First-principles data

- W₂Mn₃Fe in R3̄m, #166: r2SCAN meta-GGA principal EFG component Vzz at the Fe site -2.63 ×10²¹ V/m², quadrupole asymmetry parameter for iron 0.14
- Pb₂AuNpO₈ in C2/m, #12: HSE06 hybrid DFT calculated energy gap 0.00 eV
- Na3Ac3US8 in R-3m: r2SCAN+rVV10 cell volume per atom 27.8 A^3/atom
- C₁₀H₈Cl₂N₂OSV in P1̄, #2: r2SCAN+rVV10 formation enthalpy -0.30 eV atom⁻¹
- Ti4Cu2In5 in P2/m: r2SCAN meta-GGA logarithmic volume derivative of the magnetic moment 2.92, modulus of hydrostatic compression 99.0 GPa
- C₇H₁₄Br₂O₃ in Pmn2₁, #31: r2SCAN+rVV10 ΔE_hull 183 meV per atom, cohesive energy Ec 4.11 eV atom⁻¹, ρ 1.92 g/cm3
- Pd₁₄AuIn in Amm2, #38: r2SCAN meta-GGA N(EF) with SOC 1.20 per eV per atom
- Y3ZrZn4 in P4/mmm: r2SCAN meta-GGA shear modulus 37.1 GPa, Young's modulus of elasticity 95.3 GPa, Poisson's ratio ν 0.29, ρ 5.99 g/cm3, modulus of hydrostatic compression 74.0 GPa, universal anisotropic index 1.1
- BaSnS₂ in P2₁/c, #14: r2SCAN+rVV10 Ba 5p orbital occupancy per atom 6.0, occupied Ba 5p band centre relative to the VBM -12.46 eV, Sn 5s orbital occupancy per atom 1.7, occupied Sn 5s band centre relative to the VBM -5.44 eV, Sn 5p orbital occupancy per atom 2.0, S 3p orbital occupancy per atom 5.0
- BaSrSbI in R3m, #160: r2SCAN+rVV10 formation enthalpy -1.58 eV atom⁻¹
- Y₅GaAl₄ in P4/mmm, #123: r2SCAN meta-GGA bare intraband plasma frequency ħω_p 3.67 eV, minimum Drude plasma frequency over polarization directions 3.29 eV, lowest bulk plasmon energy 13.71 eV, localized surface plasmon resonance quality factor −ε1/ε2 at 633 nm 0.05, solar absorptance of an opaque sample 41 %, light transmittance τv of a 10 nm layer 15 %
- HfMn₂Al₁₀ in Cmcm, #63: r2SCAN meta-GGA magnitude of ms(Mn) with SOC 2.08 μB